- orthorhombic VCoNi₂Si₅ (Imm2), (100)-oriented surface, film thickness 3.8 Å: DFT (PBEsol) D(E) averaged from about 0.2 eV below to about 0.2 eV above EF 0.643 states/eV per atom
- Ru₂AuAl₃, slab model of the (110) surface, thickness: approx. 11 Å, indexing: ordered cell, substitution: Mg for outermost Al: DFT (PBEsol) D(E) averaged from about 0.2 eV below to about 0.2 eV above EF 0.757 states/eV per atom
- NiAs-type aluminum phosphide (P6₃/mmc), (10-10)-oriented surface, film thickness 9.3 Å: HSE12 D(E) averaged from about 0.2 eV below to about 0.2 eV above EF 0.074 states/eV per atom
- cubic MgAuIn (F-43m), (110)-oriented surface, film thickness 11.4 Å: DFT (LDA) (remark: doubtful) D(E) averaged from about 0.2 eV below to about 0.2 eV above EF 0.448 states/eV per atom